[r2SCAN-L] NbAg3 intermetallic in P4/nmm, No. 129, under uniaxial strain of -1% in the [001] direction: reflectance R at λ = 589 nm = 68.72 %, index of refraction n for 589 nm light = 2.050, k (589 nm) = 4.112, index of refraction n for 193 nm light = 0.931, k (193 nm) = 1.710
[LDA] TaW2Al6 intermetallic in C222, No. 21: reflectance R at λ = 589 nm = 47.48 %, index of refraction n for 589 nm light = 2.481, k (589 nm) = 2.603, index of refraction n for 193 nm light = 1.861, k (193 nm) = 3.265